{"compound": "MnRuP", "space_group": "P-62m", "method": "r2SCAN meta-GGA", "formation energy [eV per atom]": -0.7}
{"compound": "Sr2VN3", "space_group": "C2/c", "method": "the study of doping limits (r²SCAN, against HSE06's band edges)", "n-type doping limit below the conduction-band bottom [eV]": -0.91}
{"compound": "Cr₅B₆", "space_group": "Cmmm, #65", "method": "r2SCAN meta-GGA", "density [g/cm³]": 6.04, "energy above competing phases [meV/atom]": 13, "cohesive energy [eV/atom]": 5.35, "states at Fermi level [per eV per atom]": 0.48}
{"compound": "lithium monosilicide (LiSi)", "space_group": "I4₁/a, #88", "system": "(100) slab", "method": "r2SCAN meta-GGA", "work function [eV]": 3.6}
{"compound": "ordered InTe₀.₅Se₀.₅", "space_group": "P6̄m2, #187", "system": "(0001) slab, slab: large", "method": "the study of adsorption in HSE06+D4 (starting from r²SCAN+rVV10's structures)", "adsorption energy of CO by HSE06+D4 [eV]": 0.26}
{"compound": "InZnIr", "space_group": "Pmmm, #47", "system": "neutral V(In) defect", "method": "r2SCAN meta-GGA", "change of the net moment by a vacancy [μB]": 0.00}
{"compound": "delta-Al₃FeSi₂", "space_group": "Pbcn, #60", "system": "Hᵢ defect", "method": "r2SCAN meta-GGA", "binding energy of one added H atom [eV]": -0.41, "volume that one added H atom takes up [Å³]": 4.2, "change of the cell's net moment with one H atom added [μB]": 0.00}
{"compound": "CrInCaS₄", "space_group": "Imma, #74", "method": "r2SCAN meta-GGA", "largest atomic moment [μB]": 2.82, "magnetisation [T]": 0.00, "lead of parallel spins over the best other order [meV per magnetic atom]": -7}
{"compound": "VP₂O₇", "space_group": "P2₁, #4", "method": "r²SCAN+U", "remark": "the magnetic order is undecided", "largest atomic moment [μB]": 0.82, "magnetisation [T]": 0.09, "lead of parallel spins over the best other order [meV per magnetic atom]": 0.0}
{"compound": "ZnNaAs", "space_group": "P4/nmm, #129", "method": "r²SCAN+rVV10", "formation energy [eV per atom]": -0.5}
{"compound": "La7GaNb24O72", "space_group": "Cm", "method": "r2SCAN meta-GGA", "formation energy [eV per atom]": -3.1}
{"compound": "Cd₃Sr₂", "space_group": "Cmcm, #63", "method": "r2SCAN meta-GGA", "volume [Å³ per atom]": 32}
{"compound": "VTa₁₁N₁₂", "space_group": "R32, #155", "method": "r2SCAN meta-GGA", "density [g/cm³]": 14.41, "energy above competing phases [meV/atom]": 30, "cohesive energy [eV/atom]": 7.56, "states at Fermi level [per eV per atom]": 0.03}
{"compound": "GaHg₂CuTe₄", "space_group": "I4̄, #82", "method": "r2SCAN meta-GGA", "formation energy [eV per atom]": -0.3}
{"compound": "Cu₄UThSi₄", "space_group": "P4/mmm, #123", "system": "Heᵢ defect", "method": "r2SCAN meta-GGA", "binding energy of one added He atom [eV]": -2.94, "volume that one added He atom takes up [Å³]": 7.2, "change of the cell's net moment with one He atom added [μB]": 0.00}
{"compound": "InRe₄Hf₅", "space_group": "P4/mmm, #123", "method": "r2SCAN meta-GGA", "formation energy [eV per atom]": -0.4}